1. amorphous In-Zn oxide (In:Zn = 1:2), Zn atom (bonded to 3 O and 1 H; to 4 O without the defect; 1.77 Å from the defect) at an O vacancy with one H 2.9 Å away (charge -1; as H on metal; the missing O was bonded to 4 Zn; the metals nearest to the vacant site are Zn at 1.5 Å, Zn at 1.6 Å, Zn at 1.8 Å, Zn at 2.3 Å and Zn at 3.2 Å): LAK on r2SCAN geometries (remark: such values missed their lab check; a learned potential made the glass; it may ionize in a larger cell; metals trap two of the electrons, and in HSE06 such forms are almost never as stable as charge +1) ⁶⁷Zn quadrupole coupling constant (C_Q) 12.3 MHz
2. MgZnO2 (Pmc21), Li_Mg defect, ordered alloy: r2SCAN with HSE06 band edges + a polaron self-interaction correction (remark: this method missed its lab check on levels) E_ZPL (electron capture, initial charge 0) 2.66 eV, relaxation energy for electron capture in charge state 0 0.83 eV, avg. phonon energy (e⁻ capture at q = 0) 54 meV, S (Huang–Rhys, lower bound) for e⁻ capture at q = 0 15.2, classical barrier for nonradiative electron capture in the 0 charge state 1.01 eV, 300 K emission peak width (FWHM) for capture of a CBM electron by the 0 charge state 0.56 eV